Computed values

Calculations on the reaction O-H* + Hf(MeCp)2Me(OMe) → O-Hf(MeCp)2(OMe)* + CH4 (Hf(MeCp)2Me(OMe) = methoxo(methyl)bis(methylcyclopentadienyl)hafnium) at a full inhibitor layer of trimethoxy(propyl)silane (bound by Si(nPr)(OMe)3 + H* → SiC5H13O2* + CH4O; 2.8 per nm²) on amorphous SiO$_{2}$ with 4.1 OH per 100 Å² of surface (A = 1.45 nm² per cell) with HSE06-D3(BJ)//r2SCAN+rVV10 (remark: not checked against measurements; a structure isn't fully relaxed; from a constrained structure, not a true saddle; one patch of a glass that a learned potential made; the slab has a lower form) yield an apparent activation energy relative to the separated reactants of 3.75 eV, a ΔE‡ (from the adsorbed state) of 4.50 eV and a transition-state energy difference between the inhibited and uninhibited surfaces (inhibited − uninhibited, each at its best site) of 4.55 eV.